Computed values

Within r2SCAN, CsYCdSe3 (Cmcm) is found to have a heat of formation of -1.61 eV/atom. A Zn_i center in Ti3SiN2 (P63/mmc) was studied in r2SCAN, where its interstitial zinc binding energy equals -2.07 eV, its insertion voltage for a single Zn atom equals -1.04 V, its partial atomic volume of a single added Zn atom equals 13.0 Å³ and its net cell magnetic moment change ΔM for one added Zn atom equals 0.00 μ_B. GeSiTe3 (P21/c) was studied in r²SCAN+rVV10, where its rigidity modulus equals 8 GPa and its Young's modulus equals 22 GPa. Ba2Sn3O8 (C2/m) was studied in r²SCAN+U, where its heat of formation equals -2.37 eV/atom. In in dilute solid solution in Co6Ge2Si (Amm2) was studied in r2SCAN, where its In solution energy E_sol equals 1.09 eV, its In dissolution enthalpy under solute-saturated conditions equals 1.09 eV and its volume change per In solute atom equals 7.9 Å³. CuAlP2S6 (P21/c) was studied in r2SCAN, where its K0 equals 29 GPa. Within r2SCAN, Ag3CdIn (P21/m) is found to have a computed bandgap energy of 0.00 eV. La3In5O12 (Ia-3d) was studied in r2SCAN, where its position of the hole polaron level relative to the valence band edge equals 1.68 eV and its self-trapping energy EST of a hole equals 0.436 eV. Within the study of doping limits (r²SCAN, against HSE06's band edges), Ga2GeO5 (Pnnm) is found to have an n-type doping limit below the conduction band minimum of 0.35 eV and a p-type doping limit above the VBM of 2.22 eV. Within r2SCAN, a P_i center in Mn3CoSi4 (R3) (remark: with the framework broken) is found to have an interstitial phosphorus binding energy of -2.64 eV. AgPtO2 (P2/m) was studied in r²SCANh, where its net magnetization equals 0.00 μB/atom. Cs3Bi2I6Br3 (P-3m1) was studied in r²SCAN+rVV10, where its crystal density equals 4.95 g/cc, its energy above the lowest-energy combination of other phases equals 5 meV atom⁻¹ and its cohesion energy equals 2.66 eV/atom. The (210) surface of Ni2TiSn (Fm-3m) (no spin) was studied in PBEsol, where its surface formation energy equals 1.88 J m-2. (H3O)MgZr2(HSO4)(SO4)5·3H2O (P1) was studied in r²SCAN+rVV10, where its rigidity modulus equals 16 GPa and its Young's modulus equals 40 GPa. the (111) Fe2Co13 surface (C2/m) was studied in r2SCAN, where its surface formation energy equals 2.84 J m-2. Within r²SCANh, Mg16SeS15 (I-43m) is found to have a computed bandgap energy of 4.59 eV.